{"compound": "dissociation of adsorbed MoO₂Cl₂ into adsorbed MoO₂Cl and Cl on CO-precovered Mo(110) (7.1 CO per nm²)", "system": "1.12 nm² cell", "method": "optB88-vdW//rev-vdW-DF2", "remark": "the same calculation in rev-vdW-DF2 missed its lab check on clean surfaces' barriers; it may split as it lands", "activation barrier from the adsorbed reactant [eV]": 0.10}
{"compound": "AlH(CH₃)₂* → Al(CH₃)₂* + H*, Al/Ni-terminated NiAl(110), 1.2 iPr-dad nm⁻² precoverage", "system": "1.64 nm² cell, iPr-dad: 1,4-diisopropyl-1,4-diazabutadiene", "method": "rev-vdW-DF2", "remark": "this method missed its lab check on clean surfaces' barriers", "activation barrier from the adsorbed reactant [eV]": 0.04, "reverse activation barrier from the separately adsorbed products [eV]": 0.19, "energy of the transition state relative to the gas-phase reactant [eV]": -1.80}
{"compound": "the reaction (CH3)2NNH2* → N(CH3)2* + NH2* on Ru(0001) precovered with 2.9 tmm per nm²", "system": "1.02 nm² cell, tmm: trimethylenemethane", "method": "rev-vdW-DF2", "remark": "this method missed its lab check on clean surfaces' barriers", "activation barrier from the adsorbed reactant [eV]": 0.52, "energy of the transition state less that on the clean surface, both relative to the gas [eV]": 1.44}
{"compound": "reaction NiCp(NO)* → Ni(cyclo[CCHCHCHCH])(NO)* + H* on Ni/Si-terminated NiSi(111) precovered with 1.9 (Cp) per nm²", "system": "1.54 nm² cell", "method": "r2SCAN+rVV10//rev-vdW-DF2", "remark": "the same calculation in rev-vdW-DF2 missed its lab check on clean surfaces' barriers", "activation barrier from the adsorbed reactant [eV]": 1.47, "energy of the transition state relative to the gas-phase reactant [eV]": -1.53}